Calculated properties

With r2SCAN, we obtain for an O atom (of a hydroxyl; neighbours Zn at 1.96 Å (which has 4 O), Zn at 2.02 Å (4 O), In at 2.52 Å (5 O); H at 0.963 Å; 0.96 Å from the defect) at interstitial H (charge +1; as a hydroxyl; nearest metals Zn at 2.6 Å, Zn at 2.6 Å and In at 3.1 Å) in InGaZnO4 (amorphous, low density, 4.75 g/cm³) (remark: such values missed their lab check; a learned potential made the glass) a ¹⁷O quadrupolar coupling constant C_Q of -6.59 MHz and a quadrupole asymmetry parameter η of 0.56.
With LAK on r2SCAN geometries, we obtain for an O atom (bonded to 4 In; 3.69 Å from the defect) at an O vacancy (charge 0; the missing O was bonded to 4 In; nearest metals In at 2.0 Å, In at 2.0 Å, In at 2.4 Å, In at 2.7 Å and In at 4.0 Å) in amorphous In2O3 (remark: such values missed their lab check; a learned potential made the glass; it may ionize in a larger cell) a ¹⁷O quadrupolar coupling constant C_Q of -1.76 MHz.